Formula, Symmetry, Case, Theory, Remark, Result, expt.
(010) SnSiO4 surface, "Cmmm, No. 65", 9.8 Å thick layer, DFT (LDA), doubtful: it includes the strain energy of another functional's geometry, surface formation energy 1.5 J/m^2, -
3R-MoSSe, R3m, "sheet, 1 layer", DFT (LDA), -, E_form -0.8 eV atom⁻¹, -
Fe2CoNi5, "Pmmm, No. 47", "Al substituting for Fe (Al_Fe), site fraction 1/8", DFT-r2SCAN, doubtful: it includes the strain energy of another functional's geometry, energy of substitution -0.9 eV, -
GaAlNAs, P3m1, "(11-20) surface, 3.5 Å film", DFT-PBEsol, -, surface formation energy 0.2 J/m^2, -
ZrWS3Se, P3m1, "neutral W vacancy, 24-atom cell", GFN1-xTB (tight binding), doubtful: it relaxed to a cell whose proportions differ from the given one's by over 8%, density of states within about 0.4 eV of the Fermi energy 0.508 states/eV per atom, -
KLiTa2O6, C2, -, DFT-HSE06, -, calculated band gap 5.9 eV, -
Al4SeS3, "P3m1, No. 156", "As substituting for Se (As_Se), site fraction 1/4", optB88-vdW, doubtful: it includes the strain energy of another functional's geometry, energy of substitution 2.3 eV, -
LaYAl2O6, "I-42m, No. 121", -, DFT-PBEsol, -, volume 10 Å³/atom, -
Mo2S2SeTe, P3m1, "P substituting for S (site 2 of 2), 1 in 8", PBE+D3(BJ), -, a-axis length 3.274 Å; cell length c 12.50 Å; average of the 3 shortest interatomic distances from the doping site 2.421 Å; volume change per atom -0.662 %, -
Ag2BrCl, "P4/mmm, No. 123", -, DFT-HSE06, doubtful: it includes the strain energy of another functional's geometry, mixing enthalpy with respect to Fm-3m AgBr and Fm-3m AgCl 4.801 meV per atom, -
(100) monoclinic Ga2O3 surface, -, 6.1 Å thick layer, DFT-PBE, -, surface formation energy 0.4 J/m^2, -
Mg2Ga3AlO8, "Cm, No. 8", "neutral Mg-on-Ga antisite defect (Mg_Ga) (4-fold site), supercell of 28 atoms", DFT-PBE, -, maximum local spin moment 0.087 Bohr magnetons, -
alpha-NbPd3, -, -, DFT-PBEsol, -, density of states within about 0.2 eV of the Fermi energy 0.464 states/eV per atom; average electron speed at the Fermi level 4.589 10⁵ m/s, -
RuCuAl4, I422, "neutral Cu vacancy, 24-atom cell", DFT-r2SCAN, -, density of states within about 0.4 eV of the Fermi energy 0.465 states/eV per atom, -
MoP2, Cmc21, "(010) surface, 5.6 Å film", DFT-PBE, -, density of states within about 0.2 eV of the Fermi energy 0.590 states/eV per atom, -
orthorhombic PdSi, -, "C substituting for Si (C_Si), site fraction 1/16", DFT-r2SCAN, -, density of states within about 0.4 eV of the Fermi energy 0.284 states/eV per atom, -
MgCdZn2S4, "R3m, No. 160", -, MACE-MPA-0 (machine-learned potential), -, single-crystal elastic constant C44 18.63 GPa, -
InP, -, "(110) film, roughly 13 angstroms thick", DFT-PBEsol, -, "calculated direct gap Eg,dir 0.949 eV", -
ZrWS2, Pmm2, "neutral S vacancy (next to 4 W and 2 Zr), 32-atom cell", GFN1-xTB (tight binding), doubtful: it relaxed to a cell whose proportions differ from the given one's by over 8%, density of states within about 0.4 eV of the Fermi energy 0.992 states/eV per atom, -
WCoIr, "Imma, No. 74", -, DFT-PBEsol, -, density of states within about 0.4 eV of the Fermi energy 1.255 states/eV per atom; spin polarization ratio near the Fermi energy -24.15 %; maximum local spin moment 0.829 Bohr magnetons, -
HgZnSe2, "P3m1, No. 156", -, PET-MAD-S 1.6 (machine-learned potential), -, volume 26 Å³/atom, -
quartz (SiO2), "P3_121, No. 152", "(0001) facet, 9.1 Å thick layer", HSE06@PBE, -, EA 4.1 eV, "SiO2 (amorphous): electron affinity 0.9 eV (300 K, approximate)"
Be9Mg2Ga, "P-62m, No. 189", -, DFT-PBEsol, -, E_form 0.4 eV atom⁻¹, -
(10-10) Li3Sc2AlAs3I3 surface, "P31m, No. 157", 6.0 Å thick layer, DFT-PBE, -, EA 4.2 eV, -
Sn2Ge5Si, Pm, -, DFT-PBEsol, -, a-axis length 7.184 Å; unit cell dimension b 4.131 Å; cell length c 13.58 Å; mass per unit volume 5.180 g/cc; average nearest-neighbor distance ⟨dNN⟩ 2.492 Å; β (conventional cell) 90.09 deg, -
Ge8S4Te3Se, "Cm, No. 8", -, DFT-HSE06, doubtful: it includes the strain energy of another functional's geometry, mixing enthalpy with respect to Pmn21 Ge2SSe and Pmn21 Ge2STe 5.032 meV per atom, -
(11-20) ZrTiGe2 surface, "P-6m2, No. 187", 5.9 Å thick layer, DFT-PBEsol, -, density of states within about 0.2 eV of the Fermi energy 0.706 states/eV per atom, -
B2NP, "R3m, No. 160", -, DFT (LDA), doubtful: the gap is so narrow that the bands may be crossed or inverted, "calculated direct gap Eg,dir 1.470 eV", -
(110) TiWGe2Si2 surface, "F222, No. 22", 6.2 Å thick layer, DFT-r2SCAN, -, calculated band gap 0.0 eV, -
Hf3ZrNb2N6, "P3m1, No. 156", "P substituting for N (P_N) (site 2 of 6), site fraction 1/18", DFT-PBE, -, a-axis length 3.223 Å; cell length c 15.72 Å; average of the 6 shortest interatomic distances from the doping site 2.447 Å; volume change per atom 2.963 %, -
(010) Mg2ZnO3 surface, "Immm, No. 71", 4.3 Å thick layer, PBE+D4, -, EA 2.8 eV, -
Ti2Pt6Si7Ge, "P1, No. 1", far configuration, DFT-PBEsol, -, density of states within about 0.4 eV of the Fermi energy 0.495 states/eV per atom, -